1. monoclinic GaBAl4N6 in Cm, no. 8: DD-RSH-CAM theoretical band gap 5.2 eV
2. L12 Au3Cu, strained +3.6% in shear between [110] and [001]: MS1 theoretical band gap 0.0 eV [measured: unstrained Au3Cu (ordered L1_2, Pm-3m): band gap 0 eV (metallic, no gap)]
3. orthorhombic FrPtH2 in Cmcm, no. 63: SCAN theoretical band gap 0.0 eV
4. hexagonal NiCu2Sn2 in P-6m2, no. 187, strained +1.2% in shear between [1-100] and [0001]: MS-PBEl theoretical band gap 0.0 eV
5. trigonal Co3Ag2Ni3 in P3m1, no. 156: DFT-PBEsol theoretical band gap 0.0 eV
6. rhombohedral BaSb2B2O7 in R32, no. 155: DFT-PBEsol theoretical band gap 2.4 eV
7. tetragonal LiBGeO4 in I-4, no. 82, at the lattice parameters of LiBSiO4: GW (G0W0 from HSE06) theoretical band gap 8.7 eV
8. Ga5PAs3Sb in R3m, +0.75% uniaxial strain along [11-20]: DFT-PBEsol theoretical band gap 0.0 eV